First-principles data

Crystal, Space group, Method, Result
Bi2MoZr6, "P-62m, No. 189", DFT (r2SCAN), density of states at the Fermi level with spin-orbit coupling 0.59 per eV per atom
K3NbO(PO4)2, P21/c, DFT (r2SCAN), O 2p orbital occupancy per atom 5.0; occupied O 2p band center relative to the valence band maximum -2.46 eV
Pd4La3As4, "Immm, No. 71", DFT (r2SCAN), incompressibility 101 GPa
PtYSr2O6, "P21/c, No. 14", DFT (r2SCAN), incompressibility 149 GPa